Calculated properties

RPBE//rev-vdW-DF2 predicts that the reaction Si2H6* → 2 SiH3* on Si-terminated Mo3Si(110) precovered with 7.4 Br per nm² (1.35 nm² cell) (remark: the layer rearranges into a higher form than its reference, and a lower one may exist; an adsorbed state may be short-lived; the saddle has no imaginary mode on a rigid slab; the saddle is mainly another motion than the bond's breaking) has a reverse barrier height, E_b,rev, from products at infinite separation on the surface of 2.51 eV.